Formula  Symmetry  Method  Superconducting temperature by isotropic Eliashberg theory [K]
CaCoNiSi2  I-4m2  isotropic Eliashberg theory in PBEsol  0.0
antiperovskite Cr3GaN  -  isotropic Eliashberg theory in PBEsol  3.3